First-principles data

CoNiAl2 in Pmc21, (010) surface, 9.8 Å film by DFT-r2SCAN -> workfunction 4.29 eV
TaNb in Cmmm, (010) surface, 9.3 Å film by DFT-r2SCAN -> workfunction 4.79 eV
delta′-LiAl3 in Pm-3m, (111) surface, 11.6 Å film by DFT-r2SCAN -> workfunction 4.02 eV
Nb3Te4 in P63/m, (0001) surface, 3.7 Å film by DFT-r2SCAN -> workfunction 4.33 eV
NiPdGe2 (100) surface in Pmn21, #31, slab thickness = 7.0 Å by DFT-PBE -> workfunction 4.51 eV
CuSnO2 in P4mm, #99, free-standing 2D crystal, 3 monolayers by DFT (LDA) (remark: doubtful) -> workfunction 4.93 eV
hcp Al in P63/mmc, (10-10) surface, 7.4 Å film by MS2 -> workfunction 4.20 eV [measured: Al (Fm-3m): work function 4.25 eV (clean surface in vacuum)]
AlFe2V (110) surface in Fm-3m, #225, slab thickness = 8.0 Å by RPBE (remark: doubtful) -> workfunction 4.39 eV